Simulation summary

cassiterite (SnO₂), gold on the tin site (Au_Sn), charge -1, spin 1, about D2h symmetry, nucleus: Au with 6 O at 2.13 to 2.16 Å, part of the defect and with the most spin
functional: r2SCAN on HSE06 geometries
remark: the ground state is unsure
net unpaired spin inside the atomic Voronoi polyhedron: 0.973 electrons

w-AlN, platinum on the aluminum site (Pt_Al), charge -1, spin 1, about Cs symmetry, nucleus: Pt with 4 N at 2.11 to 2.17 Å, part of the defect and with the most spin
functional: DD-PBE0 on HSE06 geometries
net unpaired spin inside the atomic Voronoi polyhedron: 1.147 electrons

corundum (Al₂O₃), ruthenium on the aluminum site (Ru_Al), charge +2, spin 3/2, about C3 symmetry, nucleus: Ru with 6 O at 1.89 to 1.96 Å, part of the defect and with the most spin
functional: r2SCAN on HSE06 geometries
net unpaired spin inside the atomic Voronoi polyhedron: 2.003 electrons

monoclinic Ga₂O₃, lithium–silicon defect pair (Li_Ga–Si_Ga), charge +1, spin 1, on the Ga site with 4 O at a mean 1.84 Å and the Ga site with 4 O at a mean 1.84 Å, about C1 symmetry, nucleus: Ga with 6 O at 1.91 to 2.09 Å, 2.0 Å from the atom with the most spin
functional: PBEsol on HSE06 geometries
net unpaired spin inside the atomic Voronoi polyhedron: -0.006 electrons

monoclinic HfO₂ (P2₁/c), lanthanum–tungsten defect pair (La_Hf–W_Hf), charge -1, spin 1, about C1 symmetry, nucleus: Hf with 7 O at 2.04 to 2.24 Å, 3.49 Å from the atom with the most spin
functional: PBEsol on HSE06 geometries
net unpaired spin inside the atomic Voronoi polyhedron: 0.006 electrons

4H-SiC (P63mc), Mg on Si's site next to Si on C's site, 4H polytype, charge +3, spin 1/2, on the quasi-cubic site of C and the quasi-cubic site of Si, about Cs symmetry, nucleus: Si with 4 C at 1.88 to 1.93 Å, 2.93 Å from the atom with the most spin
functional: HSE06
net unpaired spin inside the atomic Voronoi polyhedron: 0.015 electrons
site-projected net spin of s character (PAW sphere): 0.002 electrons
p-orbital spin population in the atom's PAW sphere: 0.004 electrons
Nd↑ − Nd↓ in the atom's PAW sphere: 0.003 electrons

HfSiO₄ (I4₁/amd), cobalt on the hafnium site (Co_Hf), charge -1, spin 2, about C2v symmetry, nucleus: Co with 6 O at 2.03 to 2.12 Å, part of the defect and with the most spin
functional: DD-PBE0 on HSE06 geometries
net unpaired spin inside the atomic Voronoi polyhedron: 3.291 electrons

sinoite (Si₂N₂O), vanadium on the silicon site, charge -1, spin 1, about C1 symmetry, nucleus: Si with 1 O at 1.64 Å and 3 N at 1.67 to 1.74 Å, 3.0 Å from the atom with the most spin, mean of 2 alike
functional: HSE06
net unpaired spin inside the atomic Voronoi polyhedron: 0.008 electrons
site-projected net spin of s character (PAW sphere): 0.003 electrons
p-orbital spin population in the atom's PAW sphere: 0.004 electrons
Nd↑ − Nd↓ in the atom's PAW sphere: 0.002 electrons